Calculated properties

With r²SCAN, we obtain for FeCoAs2 [Cm, no. 8] a shear elastic modulus of 23 GPa and a modulus of elasticity of 61 GPa.
Calculations on Si2O3Se [Ima2, no. 46] with r²SCAN yield an atomic volume of 19.0 Å^3/atom.
With r2SCAN+U+rVV10, we obtain for Cu3Si4O10(OH)2·H2O [P1] (remark: the magnetic order is undecided) a net magnetization of 0.04 Bohr magnetons per atom.
Calculations on Fe2InO4 [Cm, no. 8] with r2SCAN+U yield a ρ_calc of 5.71 g/cm^3 and a formation energy with respect to competing phases of 13 meV per atom.
Calculations on Fe5Pt2 [R-3m, no. 166] with r²SCAN yield a ρ_calc of 12.09 g/cm^3, a formation energy with respect to competing phases of 33 meV per atom, a cohesion energy of 5.15 eV/atom and a DOS(E_F) of 0.57 per eV per atom.
With r²SCAN, we obtain for HfTi2CdC2 [P63/mmc, no. 194] a net magnetization of 0.00 Bohr magnetons per atom.
With r2SCAN+rVV10, we obtain for NaHgIn3Sb4 [P-43m] a net magnetization of 0.00 Bohr magnetons per atom.
Calculations on ordered Ba0.6Ca0.4O [P3, no. 143] with r²SCAN yield an atomic volume of 18.6 Å^3/atom.